## TiN (titanium(III) nitride), ε_[001] = -3%, uniaxial
r²SCAN results
density of states within about 0.2 eV of the Fermi energy: 0.401 states/eV per atom
average band velocity magnitude at EF: 7.384 10⁵ m/s
elastic strain energy: 16.70 meV per atom
uniaxial stress (tension positive): -20.00 GPa

## CoAl (cobalt monoaluminide) (space group R-3m, rhombohedral), FM
PBE results
remark: doubtful: it includes the strain energy of another functional's geometry
formation energy from the elements: -0.21 eV per atom
expt.: CoAl (Pm-3m): formation enthalpy -26.4 kcal/mol (298 K)